DFT results

r2SCAN gives the (10-10) surface of Mg2Pd3Sn (space group P-3m1) (ending in half a plane of PdSn over MgPd) a work function Φ of 4.50 eV. r2SCAN gives YScO3 (space group P63/mmc) a volume per atom of 13.5 Å^3/atom.